Computed values

polar orthorhombic (Pca21) ZrO2 with Sr on 6.25% of the cation sites and compensating vacancies on 3.12% of the O sites, with the dopants filling adjacent cation planes in turn, normal to the polar phase's b axis, stress-free, Zr30Sr2O62 cell, single domain, axis 1 the long one and 3 along the polarization as counted from fluorite / DFT (PBEsol) (remark: not checked against measurements) / elastic constant C44: 77 GPa / elastic constant C55: 65 GPa / elastic constant C66: 95 GPa
reaction Rh(cyclo[CH2CHCHCHCHCH])(EtCp)* → Rh(EtCp)* + cyclo[CH2CHCHCHCHCH]* on Rh(111) / optB88-vdW//rev-vdW-DF2 (remark: the same calculation in rev-vdW-DF2 missed its lab check; an earlier saddle may be higher) / activation barrier from the adsorbed reactant: 0.58 eV
water-induced Si–O bond scission in aqueous Si(OH)₂F-OSi(OH)₃ (a molecular model of SiO₂), 3 further explicit waters, in pure water, associative path / ωB97M-V/C-PCM//B3LYP-D4 (remark: this method missed its lab check) / Gibbs energy of the product complex relative to the separated reactants (25 °C): 19.6 kJ/mol
β-Si3N4 (P63/m), interstitial H, charge -1, Cs symmetry, local vibrational mode: the highest of 3 / PBEsol at r2SCAN's lattice / harmonic wavenumber: 2008 cm-1
single Au atom on unsupported 1H-phase MoSe₂ monolayer with a pore left by removing one Mo and its full shell of six Se / RPBE on r2SCAN+rVV10 geometries (remark: the same calculation in r2SCAN+rVV10 missed its lab check; the empty opening is metastable) / binding energy (at its deepest site, against the free atom, positive if bound): 4.27 eV / energy relative to an adatom on the pristine sheet (at its deepest site): -3.94 eV
monoclinic (P21/c) Hf0.5Zr0.5O2 with Al on 6.25% of the cation sites and Ta on 6.25% of the cation sites, stress-free, one quasi-random Hf14Zr14Al2Ta2O64 cell / r2SCAN+rVV10 (remark: not checked against measurements) / energy relative to the polar Pca21 phase: -38.7 meV per formula unit
isolated neutral Zn–Ag diatomic system, lowest electronic state found, spin-unrestricted / scalar-relativistic r2SCAN / expectation value of S² (2.2 Å apart): 0.77 / expectation value of S² (2.4 Å apart): 0.77
gaseous SiMe2(iBu), name: isobutyldimethylsilicon / ωB97X-D3(BJ) / shortest Si-C distance (center to ligand): 1.882 Å / longest Si-C distance (center to ligand): 1.888 Å / smallest C-Si-C angle: 109 degrees / largest C-Si-C angle: 110 degrees